PET-MAD-S 1.6 (machine-learned potential) gives Mg2SiGeO6 (C2/m) a volume per atom of 8.6 Å³/atom.